| crystal | symmetry | case | theory | result | experimental value |
|---|---|---|---|---|---|
| ZrSnSe$_4$ | - | 2D sheet | WC | DOS near E$_F$ (about ±0.2 eV) 0.201 states/eV per atom | - |
| orthorhombic Zn$_3$PAs | No. 67 | - | PBEsol | atomic volume 18.8 Å3/atom | - |
| trigonal Ho$_2$O$_2$S | No. 164 | - | B3LYP | highest spin moment of any atom 3.936 μB | ordered moment = 7.9 μB (for Ho, 1.5 K) |
| B1 LiCl | - | - | r2SCAN | one-third of the trace of the high-frequency dielectric tensor 2.827; long-wavelength index of refraction (isotropic average) 1.681; optical birefringence (extraordinary minus ordinary) 0.000 | electronic permittivity = 2.7 (table mostly at 300 K), refractive index = 1.662 (at 589 nm, 298 K) |
| trigonal Co$_5$CuSn$_6$ | No. 164 | - | PET-OMat-S (machine-learned potential) | bulk modulus B 100 GPa | - |
| simple cubic Bi | Pm-3m | - | LDA (VWN) | DOS near E$_F$ (about ±0.2 eV) 0.551 states/eV per atom; ⟨v$_F$⟩ 16.92 10⁵ m/s | - |
| Ba2RuPbO6 | P4/mmm | - | vdW-DF-C09 | magnetic moment per atom 0.26 Bohr magnetons per atom | - |
| tetragonal TiVNbCo$_9$ | No. 99 | - | PBE | formation energy -0.20 eV per atom | - |
| tetragonal AgS$_4$I | No. 88 | - | PET-OMat-S (machine-learned potential) | lowest zone-center optical phonon frequency (negative if imaginary) -117.1 1/cm | - |
| FeCo2Pt | Pmmm | - | AM05 | magnetic moment per atom 1.53 Bohr magnetons per atom | - |
| rhombohedral GePb$_2$C$_2$ | No. 160 | - | LDA | atomic volume 18.2 Å3/atom | - |
| CdGeO3 | R-3c | -2% biaxial strain in the (0001) plane | HSE06@PBE | calculated energy gap 2.99 eV | - |